Calculations on a (101) slab of tetragonal Mg₄AgGa₅ (P4/mmm, #123) (8.9 Å film) with DFT-HSE06 (remark: doubtful: it includes the strain energy of another functional's geometry) yield a surface energy of 0.75 J/m².

With DFT-HSE06, we obtain for a neutral Au vacancy (V_Au) (next to 2 O) in monoclinic AuO (C2/c, #15) (32-atom cell, O-rich) (remark: doubtful: it includes the strain energy of another functional's geometry) an E_form of 0.56 eV.

Calculations on monoclinic ordered In₀.₂₅Al₀.₇₅P₀.₅As₀.₅ (Cm, #8) with DFT-r2SCAN yield a mean atomic volume of 22.9 Å³/atom.

With DFT-HSE06, we obtain for a (10-10) slab of rhombohedral AcOH (R-3m, #166) (7.2 Å film) a calculated E_g (direct) of 3.578 eV.

Calculations on a (10-10) slab of rhombohedral zinc hexafluorostannate (R-3, #148) (7.6 Å film) with DFT-HSE06 yield a calculated bandgap energy of 4.29 eV.

With rSCAN, we obtain for a (100) slab of monoclinic Ba₂MgB₂S₆ (C2/m, #12) (14.9 Å film) (remark: doubtful: it includes the strain energy of another functional's geometry) a surface energy of 0.46 J/m².

Calculations on a Ge dopant on a S site (Ge_S) in galena (lead sulfide) (1 in 16) with rVV10 (remark: doubtful) yield a total spin moment m_s of the cell of 0.250 μ_B and a max. atomic spin moment m_s of 0.082 μ_B.

With PET-OMat-S (machine-learned potential), we obtain for a (110) slab of cubic CrIrGa₂ (Fm-3m, #225) (8.5 Å film) a surface energy of 1.01 J/m².

With HSE12, we obtain for a (100) slab of tetragonal Li₂HgSiSe₄ (I-42m, #121) (5.7 Å film) an electron affinity χ of 3.67 eV.

With PET-OMat-S (machine-learned potential), we obtain for an In dopant on a Ga site (In_Ga) (site 3 of 4) in orthorhombic Ga₆PSb₅ (Pmm2, #25) (1 in 24) a substitutional energy of 0.25 eV.

Calculations on a sheet of monoclinic ordered W₀.₅Mo₀.₅STe (P2/m, #10) (3 layers) with DFT (LDA) (remark: doubtful) yield an ionization energy of 4.02 eV.

Calculations on monoclinic ordered Al₀.₂₅In₀.₁₂₅Ga₀.₆₂₅As₀.₈₇₅Sb₀.₁₂₅ (Pm, #6) with DFT-PBEsol yield a mean atomic volume of 24.3 Å³/atom.

Calculations on Sc substituting for Pt in PtS (P42/mmc) (1 in 16) with DFT-r2SCAN yield a lattice parameter along the a axis of 3.504 Å, a cell length c of 6.163 Å, an average distance from the impurity site to the 4 nearest atoms of 2.533 Å and a volume change per atom of 1.351 %.

With DFT-PBEsol, we obtain for a Bi dopant on a Sn site (Bi_Sn) in trigonal Ba₃HfSn₂O₉ (P-3m1, #164) (16.7% Bi) (remark: doubtful) a total spin moment m_s of the cell of 0.481 μ_B and a max. atomic spin moment m_s of 0.076 μ_B.

Calculations on a neutral Hf vacancy (site 1 of 2) in Hf2Zr2TiN5 (I4mm) (50-atom cell) with r2SCAN+SOC yield an average DOS within approximately ±0.4 eV of the Fermi level of 0.324 states/eV per atom.

Calculations on tetragonal YCu₄P₂ (P4₂/mnm, #136) with PET-OMat-S (machine-learned potential) yield a formation energy per atom of -0.56 eV per atom.